Calculated properties

tetragonal YZrCo2 (110) surface in P4/mmm, #123, film 4.5 angstroms in thickness by LDA => max. atomic spin moment ms 0.000 μ_B
Ca3Mg4Ge4 in C2/m, Sb substituting for Ge (6-fold site), 1 in 12 by HSE06 => average DOS within approximately ±0.4 eV of the Fermi level 0.134 states/eV per atom
HfSHBr, niobium incorporated on the hafnium sublattice (Nb(Hf)) in a sheet, 1 of 9 replaced by LDA (remark: doubtful: it includes the strain energy of another functional's geometry) => energy of substitution 2.82 eV
orthorhombic RuCoAl (001) surface in Cmcm, #63, film 6.4 angstroms in thickness by LDA (remark: doubtful: it includes the strain energy of another functional's geometry) => γ_surf 2.37 J m-2
half-Heusler TiPtGe, ruthenium incorporated on the titanium sublattice (Ru(Ti)), 1 of 8 replaced by HSE12 (remark: doubtful: the run may have ended in a false, metastable or unconverged electronic or spin state) => theoretical largest gap near EF 0.632 eV, theoretical HOMO-LUMO gap 0.288 eV
wolframite-type GaNbO4 by HSE06 => lattice constant a 4.602 Å, unit-cell parameter b 5.570 Å, unit cell dimension c 4.940 Å
Fe10SnSi in C2/m by MACE-MPA-0 (machine-learned potential) => shear modulus (VRH average) 75.69 GPa, Hill Young's modulus EH 198.1 GPa, maximum phonon frequency at Γ (simulation cell) 310.4 cm⁻¹, energy relative to the composition-weighted average of Fe5Sn and Fe5Si in their Cmmm forms 26.77 meV/atom, Poisson's ratio (Hill) 0.309, longitudinal sound speed in the polycrystalline material 5.875 km s⁻¹
AgGaSTe in Cc by mBEEF (remark: doubtful: it includes the strain energy of another functional's geometry) => E_f -0.44 eV atom⁻¹
monoclinic Ca2PtAs2 (001) surface in C2/m, #12, film 9.6 angstroms in thickness by r2SCAN => average DOS within approximately ±0.2 eV of the Fermi level 0.520 states/eV per atom
monoclinic Li2LaBiSe4 in P2/m, #10, antimony incorporated on the selenium sublattice (Sb(Se)) (next to 2 Bi, 1 La and 3 Li), 1 of 16 replaced by r2SCAN => energy of substitution 2.36 eV
Mg2NbRh4In in P4/mmm, Ga substituting for In, 1 in 4 by HSE06 => energy of substitution -0.44 eV
tetragonal NiCu2Al (100) surface in I4/mmm, #139, film 5.3 angstroms in thickness by r2SCAN => work function Φ 4.57 eV
triclinic Cu7GaAl4 in P-1, #2, neutral aluminum vacancy (V(Al)) (next to 3 Al, 8 Cu and 1 Ga), 24 atoms/cell by r2SCAN (remark: doubtful) => average DOS within approximately ±0.4 eV of the Fermi level 0.234 states/eV per atom
hexagonal Hf2NbB6 in P6/mmm, #191 by PBEsol => average DOS within approximately ±0.4 eV of the Fermi level 0.211 states/eV per atom, shear modulus (VRH average) 235.5 GPa, Hill Young's modulus EH 550.8 GPa, elastic stiffness constant C11 609.7 GPa, elastic stiffness constant C12 88.23 GPa, elastic stiffness constant C13 165.5 GPa
monoclinic GaAlBN3 in Cc, #9 by HSE06 => theoretical largest gap near EF 5.315 eV, theoretical HOMO-LUMO gap 5.315 eV
orthorhombic ZnHg4S2Se3 in F222, #22 by PBEsol (remark: doubtful: it relaxed to a cell whose proportions differ from the given one's by over 8%) => V/N 26.1 Å^3/atom
rhombohedral BaCoF6 in R-3m, #166 by r2SCAN+rVV10 => V/N 13.7 Å^3/atom
D1a MoNi4 (100) surface, film 5.7 angstroms in thickness by HSE06 => average DOS within approximately ±0.2 eV of the Fermi level 0.688 states/eV per atom
hexagonal Zr3Co2PtAl3 in P-62m, #189 by PBEsol => average DOS within approximately ±0.2 eV of the Fermi level 0.583 states/eV per atom, shear modulus (VRH average) 64.46 GPa, Hill Young's modulus EH 170.3 GPa, elastic stiffness constant C11 244.5 GPa, elastic stiffness constant C12 92.44 GPa, elastic stiffness constant C13 141.2 GPa
orthorhombic MgZrRh in Pnma, #62 by PBEsol => average DOS within approximately ±0.4 eV of the Fermi level 0.619 states/eV per atom
cubic Be4CoAl in F-43m, #216, nickel incorporated on the cobalt sublattice (Ni(Co)), 1 of 8 replaced by r2SCAN => lattice constant a 5.945 Å, average of the 16 shortest interatomic distances from the doping site 2.506 Å, relative change in volume per atom 0.447 %
Hf4Zr3Ti3CuRh in R3m by WC => average DOS within approximately ±0.4 eV of the Fermi level 1.223 states/eV per atom
tetragonal Pt4Sn in I4/m, #87 by r2SCAN => average DOS within approximately ±0.2 eV of the Fermi level 0.682 states/eV per atom
Ir4Al, slab model of the (100) surface, t_film ≈ 9 Å, surface ∥ parent {310}_cubic, outermost Ir → Cu by PBEsol => work function Φ 4.84 eV